## wurtz-stannite CZSiS
DFT (PBEsol) results
static relative permittivity: 10

## NaScBi2O6 (space group R3), -1.5% biaxial strain in the (0001) plane
DFT (r2SCAN) results
remark: doubtful
static relative permittivity: 21

## GaAl₄BAs₆ (space group No. 8)
DFT (r2SCAN) results
remark: doubtful
static relative permittivity: 11

## Cs₂RbNbSe₃Te (space group No. 8)
DFT (PBEsol) results
static relative permittivity: 9